First-principles data

Calculations on Ca2Mg4SSe5 (P-1) with PBEsol yield a ⟨ε∞⟩ of 6.291 and a long-wavelength index of refraction (isotropic average) of 2.508.
With MACE-MPA-0 (machine-learned potential), we obtain for WRu4Al3 (I4/mmm) (-2.25% uniaxial strain along [100]) (remark: without LO-TO splitting) a highest optical phonon frequency at Γ of 340 cm-1.